Task: estimate the B2GP-PLYP-D3(BJ)//ωB97X-D3(BJ) result for the gas-phase ion-pair formation e⁻ + CF3CH2I → CH2ICF2⁺ + F⁻ + e⁻ (parent molecule: 1,1,1-trifluoro-2-iodoethane) (remark: not checked against measurements).
Answer: thermochemical threshold energy at 0 K 9.48 eV

Task: estimate the ωB97M-V//ωB97X-D3(BJ) result for the reaction SiO(OH)(g) + e⁻ → SiO(g) + OH⁺(g) + 2e⁻ (remark: not checked against measurements).
Answer: thermochemical threshold energy at 0 K 15.46 eV

Q: What does r2SCAN-D4//ωB97X-D3(BJ) give for the SnI₃⁺ + H + 2e⁻ channel in electron ionization of gaseous SnHI₃ (remark: not checked against measurements)?
A: The thermochemical threshold energy at 0 K is 10.27 eV.

Task: estimate the PBE0-D3(BJ)//ωB97X-D3(BJ) result for the gas-phase dissociative electron attachment e⁻ + WF5(OSiMe3) → WF5 + OSiMe3⁻ (remark: not checked against measurements).
Answer: thermochemical threshold energy at 0 K 1.90 eV

Task: estimate the PBE0-D3(BJ)//ωB97X-D3(BJ) result for the gas-phase DEA channel Y(SiH₃)₃ + e⁻ → Y(SiH₃)₂⁻ + SiH₃ (remark: not checked against measurements).
Answer: thermochemical threshold energy at 0 K 0.95 eV

Task: estimate the CCSD(T)//ωB97X-D3(BJ) result for the gas-phase dissociative electron attachment e⁻ + BCl(NH2)2 → BCl(NH2)⁻ + NH2 (remark: not checked against measurements).
Answer: thermochemical threshold energy at 0 K 4.74 eV

Q: What does r2SCAN-D4//ωB97X-D3(BJ) give for the gas-phase dissociative electron attachment e⁻ + SbCl2(NHMe) → SbCl2⁻ + NHMe (remark: not checked against measurements; a ground state's spin is unsure)?
A: The thermochemical threshold energy at 0 K is 0.70 eV.

Task: estimate the B2GP-PLYP-D3(BJ)//ωB97X-D3(BJ) result for the gas-phase dissociative electron attachment e⁻ + Zr(tBu)Cl3 → Zr(tBu)Cl2⁻ (rearranged) + Cl (remark: not checked against measurements; a ground state's spin is unsure).
Answer: thermochemical threshold energy at 0 K 4.32 eV

Task: estimate the PBE0-D3(BJ)//ωB97X-D3(BJ) result for the gas-phase dissociative ionization e⁻ + InCl3(NHMe2) → InCl3 + HNMe2⁺ + 2 e⁻ (remark: not checked against measurements).
Answer: thermochemical threshold energy at 0 K 9.52 eV

Q: What does r2SCAN-D4//ωB97X-D3(BJ) give for the gas-phase dissociative ionization e⁻ + SnH2(thf) → SnH2⁺ (as loosely held pieces) + THF + 2 e⁻ (thf: tetrahydrofuran) (remark: not checked against measurements)?
A: The thermochemical threshold energy at 0 K is 8.57 eV.

Q: What does PBE0-D3(BJ)//ωB97X-D3(BJ) give for the reaction Rh(PH₃)(g) + e⁻ → Rh⁻(g) + PH₃(g) (remark: not checked against measurements; an atom's spin-orbit lowering may be too small)?
A: The thermochemical threshold energy at 0 K is 0.89 eV.

Task: estimate the r2SCAN-D4//ωB97X-D3(BJ) result for the gas-phase ion-pair formation e⁻ + HfCp(NMe2)3 → HfCp(NMe2)2⁺ + NMe2⁻ + e⁻ (remark: not checked against measurements).
Answer: thermochemical threshold energy at 0 K 8.52 eV

Task: estimate the B2GP-PLYP-D3(BJ)//ωB97X-D3(BJ) result for the gas-phase reaction e + NbBr → Br⁺ + Nb + 2e (remark: not checked against measurements; includes a large, rough spin-orbit shift).
Answer: thermochemical threshold energy at 0 K 15.68 eV

Task: estimate the PBE0-D3(BJ)//ωB97X-D3(BJ) result for the electron-impact fragmentation of InFBr gas into the cation InBr⁺ and the atomic anion F⁻ (remark: not checked against measurements).
Answer: thermochemical threshold energy at 0 K 8.65 eV

Q: What does PBE0-D3(BJ)//ωB97X-D3(BJ) give for the gas-phase dissociative ionization e⁻ + Rh(EtCp) → Rh + EtCp⁺ + 2 e⁻ (remark: not checked against measurements; a ground state's spin is unsure; an atom's spin-orbit lowering may be too small)?
A: The thermochemical threshold energy at 0 K is 10.82 eV.

Q: What does PBE0-D3(BJ)//ωB97X-D3(BJ) give for the gas-phase dissociative electron attachment e⁻ + TiCl(OEt) → TiCl⁻ + OEt (remark: not checked against measurements; a structure keeps a stray imaginary mode)?
A: The thermochemical threshold energy at 0 K is 3.63 eV.